DFT results

We ran optB86b-vdW on r²SCAN geometries on osmium diffusion by exchange with a vacancy in NbB₂ (niobium diboride) (P6/mmm) (on Nb's site, paired with a vacancy of Nb) (remark: the same calculation in r2SCAN missed its lab check) and found that its diffusion activation energy at constant vacancy concentration is 4.51 eV.
We ran r²SCAN on silver diffusion by exchange with a vacancy in NbSi₂ (niobium disilicide) (P6₂22) (on Nb's site, paired with a vacancy of Nb) (remark: this method missed its lab check; an upper bound) and found that its diffusion activation energy at constant vacancy concentration is 4.55 eV.
When ruthenium diffusion by exchange with a vacancy in AuAl₂ (purple gold) (Fm3̄m) (on Al's site, paired with a vacancy of Al) is calculated with PBEsol on r²SCAN geometries (remark: the same calculation in r2SCAN missed its lab check; an upper bound), the diffusion activation energy at constant vacancy concentration is 0.71 eV.
We ran optB86b-vdW on r²SCAN geometries on gallium diffusion by exchange with a vacancy in ZrN (zirconium mononitride) (Fm3̄m) (on N's site, paired with a vacancy of N) (remark: the same calculation in r2SCAN missed its lab check) and found that its diffusion activation energy at constant vacancy concentration is 3.06 eV.
When platinum diffusion by exchange with a vacancy in Ru₂Al₃ (I4/mmm) (starting from Pt on Al's site and a vacancy of Al, whose lowest pair has Pt moved to Ru's site) is calculated with RPBE on r²SCAN geometries (remark: the same calculation in r2SCAN missed its lab check; an upper bound), the diffusion activation energy at constant vacancy concentration is 0.66 eV.
We ran PBEsol on r²SCAN geometries on cadmium diffusion by exchange with a vacancy in MoC (molybdenum monocarbide) (P6̄m2) (on Mo's site, paired with a vacancy of Mo) (remark: the same calculation in r2SCAN missed its lab check) and found that its diffusion activation energy at constant vacancy concentration is 2.85 eV.
When indium diffusion by exchange with a vacancy in Ti₃SiC₂ (titanium silicocarbide) (P6₃/mmc) (on Si's site, paired with a vacancy of Si) is calculated with r²SCAN (remark: this method missed its lab check), the diffusion activation energy at constant vacancy concentration is 0.94 eV.
We ran PBEsol on r²SCAN geometries on zinc diffusion by exchange with a vacancy in VN (vanadium mononitride) (P6̄m2) (on N's site, paired with a vacancy of N) (remark: the same calculation in r2SCAN missed its lab check; an upper bound; a structure wasn't relaxed in its final electronic state) and found that its diffusion activation energy at constant vacancy concentration is 2.36 eV.
We ran PBEsol on r²SCAN geometries on Cu migration by the vacancy mechanism in NiSi2 (Fm-3m) (on Ni's site, paired with a vacancy of Ni) (remark: the same calculation in r2SCAN missed its lab check; an upper bound) and found that its diffusion activation energy at constant vacancy concentration is 3.07 eV.
When Pt migration by the vacancy mechanism in ScAl (Pm-3m) (on Sc's site, paired with a vacancy of Sc) is calculated with optB86b-vdW on r²SCAN geometries (remark: the same calculation in r2SCAN missed its lab check; the whole cell distorts, so it may depend on the cell's size; may not be converged with the cell's size; an upper bound), the diffusion activation energy at constant vacancy concentration is 0.89 eV.
We ran PBEsol on r²SCAN geometries on bismuth diffusion by exchange with a vacancy in TiSi₂ (titanium disilicide) (Fddd) (on Si's site, paired with a vacancy of Si, axes a < b < c) (remark: the same calculation in r2SCAN missed its lab check) and found that its diffusion activation energy at constant vacancy concentration is 0.51 eV.
We ran RPBE on r²SCAN geometries on gallium diffusion by exchange with a vacancy in RhAl (rhodium aluminide) (Pm3̄m) (on Rh's site, paired with a vacancy of Rh) (remark: the same calculation in r2SCAN missed its lab check; an upper bound) and found that its diffusion activation energy at constant vacancy concentration is 2.90 eV.
We ran r²SCAN on rhenium diffusion by exchange with a vacancy in MoP (molybdenum phosphide) (P6̄m2) (on Mo's site, paired with a vacancy of Mo) (remark: this method missed its lab check) and found that its diffusion activation energy at constant vacancy concentration is 3.96 eV.
We ran r²SCAN on lithium diffusion by exchange with a vacancy in Ni₂Al₃ (P3̄m1) (on Ni's site, paired with a vacancy of Ni) (remark: this method missed its lab check; the whole cell distorts, so it may depend on the cell's size) and found that its diffusion activation energy at constant vacancy concentration is 2.61 eV.
We ran PBEsol on r²SCAN geometries on vacancy-mediated iridium diffusion on the titanium sublattice in Ti₂CN (I4₁/amd) (an ordered alloy) (remark: the same calculation in r2SCAN missed its lab check) and found that its diffusion activation energy at constant vacancy concentration is 3.89 eV.
When beryllium diffusion by exchange with a vacancy in WSi₂ (tungsten disilicide) (I4/mmm) (on Si's site, paired with a vacancy of Si) is calculated with RPBE on r²SCAN geometries (remark: the same calculation in r2SCAN missed its lab check; may not be converged with the cell's size), the diffusion activation energy at constant vacancy concentration is 0.99 eV.